Crystal; Symmetry; Case; Theory; Remark; Result
Pt₂GaBi; Pmmn, No. 59; -2% biaxial strain in the (001) plane; GGA-PBE; -; density of states within about 0.2 eV of the Fermi energy 0.392 states/eV per atom
TaWS₂Te₂; Cm, No. 8; +3% uniaxial strain along [010]; r²SCAN+D3(BJ); -; "density of states within about 0.2 eV of the Fermi energy 0.527 states/eV per atom; strain energy 9.213 meV per atom; σ (uniaxial, tension positive) 4.465 GPa"
FeB-type TiSi; -; -1.6% uniaxial strain along [010]; GGA-PBEsol; -; "density of states within about 0.2 eV of the Fermi energy 0.310 states/eV per atom; strain energy 2.902 meV per atom; σ (uniaxial, tension positive) -3.548 GPa"
B2 AlRu; Pm-3m; -1% uniaxial strain along [111]; GGA-PBE; -; "density of states within about 0.2 eV of the Fermi energy 0.768 states/eV per atom; mean Fermi velocity ⟨vF⟩ 5.694 10⁵ m/s"
AuZn₂; I4/mmm, No. 139; +2.25% uniaxial strain along [110], other dimensions held; revPBE; -; "density of states within about 0.2 eV of the Fermi energy 0.268 states/eV per atom; mean Fermi velocity ⟨vF⟩ 11.92 10⁵ m/s"
Ga3SbS4; I4/mmm; -4.5% biaxial strain in the (001) plane; GGA-PBEsol; doubtful; density of states within about 0.2 eV of the Fermi energy 0.357 states/eV per atom
YPt₂Ga₂; I4/mmm, No. 139; -; RPBE; -; density of states within about 0.2 eV of the Fermi energy 0.503 states/eV per atom
rocksalt TiN; Fm-3m, No. 225; -3% uniaxial strain along [001]; r²SCAN; -; "density of states within about 0.2 eV of the Fermi energy 0.377 states/eV per atom; mean Fermi velocity ⟨vF⟩ 7.799 10⁵ m/s"
C11b WSi₂; -; -1% biaxial strain in the (100) plane; revPBE; -; "density of states within about 0.2 eV of the Fermi energy 0.087 states/eV per atom; strain energy 4.464 meV per atom; mean in-plane stress σ∥ (positive = tensile) -5.300 GPa"
WS2; P-3m1; -; GFN1-xTB (tight binding); -; "density of states within about 0.2 eV of the Fermi energy 0.373 states/eV per atom; mean Fermi velocity ⟨vF⟩ 4.421 10⁵ m/s; energy difference ΔE with respect to the trigonal prismatic 2H phase 262.1 meV per atom"
ordered Cd₀.₅Zn₀.₅Se; R-3m, No. 166; -; GGA-PBE; doubtful; density of states within about 0.2 eV of the Fermi energy 0.230 states/eV per atom
VReSTe₃; P3m1, No. 156; at 1 GPa; DFT-LDA; -; density of states within about 0.2 eV of the Fermi energy 0.989 states/eV per atom
Ga3Ge2; P4/mbm; on the lattice of Al3Ge2; GGA-PBE; doubtful; density of states within about 0.2 eV of the Fermi energy 0.405 states/eV per atom
PtPdSi₂; Pmn2₁, No. 31; -; GGA-PBE; -; density of states within about 0.2 eV of the Fermi energy 0.228 states/eV per atom
ordered Sn₀.₅Ge₀.₅; P6₃/mmc, No. 194; -; r²SCAN; doubtful; density of states within about 0.2 eV of the Fermi energy 0.446 states/eV per atom
Ni₂Ge; P6₃/mmc, No. 194; -; GGA-PBEsol; -; density of states within about 0.2 eV of the Fermi energy 0.604 states/eV per atom
Sr₂IrO₂S₂; Imm2, No. 44; -; GGA-PBE; -; "density of states within about 0.2 eV of the Fermi energy 0.498 states/eV per atom; spin polarization ratio near the Fermi energy 2.22 %; max. atomic spin moment ms 0.158 μ_B"
PdCd₃; Pm-3m, No. 221; +3% uniaxial strain along [001]; AM05; -; "density of states within about 0.2 eV of the Fermi energy 0.305 states/eV per atom; mean Fermi velocity ⟨vF⟩ 11.70 10⁵ m/s"
ordered Al₀.₅Ga₀.₅Sb; P4/mmm, No. 123; -; WC; -; "density of states within about 0.2 eV of the Fermi energy 0.549 states/eV per atom; mean Fermi velocity ⟨vF⟩ 8.499 10⁵ m/s"
Sr₂NbTiO₆; P4/mmm, No. 123; +1.6% uniaxial strain along [001], other dimensions held; AM05; -; density of states within about 0.2 eV of the Fermi energy 0.201 states/eV per atom
In₂PBi; R3m, No. 160; -; GGA-PBE; -; "density of states within about 0.2 eV of the Fermi energy 0.187 states/eV per atom; mean Fermi velocity ⟨vF⟩ 3.761 10⁵ m/s"
Hf₂CN; P4/mmm, No. 123; at 8 GPa; DFT-LDA; -; "density of states within about 0.2 eV of the Fermi energy 0.217 states/eV per atom; mean Fermi velocity ⟨vF⟩ 9.036 10⁵ m/s"
HfTa₃C₄; Pm-3m, No. 221; at 5 GPa; r²SCAN; -; density of states within about 0.2 eV of the Fermi energy 0.264 states/eV per atom
ScP₂S₄I; P4/mmm, No. 123; -; DFT-LDA; -; density of states within about 0.2 eV of the Fermi energy 0.293 states/eV per atom
Pt₃Sb; I4/mmm, No. 139; +2.25% shear strain between [100] and [001]; GGA-PBEsol; doubtful; density of states within about 0.2 eV of the Fermi energy 0.180 states/eV per atom
Hf₆AlBSb; P-6, No. 174; on the lattice of Ti6AlBSb; GGA-PBEsol; -; density of states within about 0.2 eV of the Fermi energy 0.621 states/eV per atom
CdRuP₂; R3m, No. 160; -; GGA-PBEsol; doubtful: the average over energy may be far from the value at the Fermi level itself, and can even change the other way; density of states within about 0.2 eV of the Fermi energy 0.800 states/eV per atom
CuCo₂AlO₄; C2/m, No. 12; at 12 GPa; GGA-PBEsol; -; density of states within about 0.2 eV of the Fermi energy 0.338 states/eV per atom
In₃Al₂N₂Sb₃; Imm2, No. 44; -; GGA-PBE; -; density of states within about 0.2 eV of the Fermi energy 0.165 states/eV per atom
MgFeO2; R-3m; +1% uniaxial strain along [1-100]; GGA-PBE; -; "density of states within about 0.2 eV of the Fermi energy 0.445 states/eV per atom; mean Fermi velocity ⟨vF⟩ 1.946 10⁵ m/s; spin polarization ratio near the Fermi energy -100 %; max. atomic spin moment ms 3.500 μ_B; strain energy 0.591 meV per atom; σ (uniaxial, tension positive) 2.124 GPa"
VMn; Pm-3m; +1.8% shear strain between [001] and [110]; GGA-PBEsol; doubtful; density of states within about 0.2 eV of the Fermi energy 0.358 states/eV per atom
SnZnSe2; P4/mmm; -; rSCAN; -; "density of states within about 0.2 eV of the Fermi energy 0.383 states/eV per atom; mean Fermi velocity ⟨vF⟩ 5.953 10⁵ m/s"